Q: What does DFT-PBEsol give for tetragonal ordered PtCo₂Al₀.₅Ga₂.₅ [I4/mmm, tetragonal]?
A: The average volume per atom is 12.5 Å^3/atom.

Task: estimate the GFN1-xTB (tight binding) result for tetragonal GaAl₂P₃ [I4̄m2, tetragonal] ((001) plane strained biaxially by +2%).
Answer: average volume per atom 22.2 Å^3/atom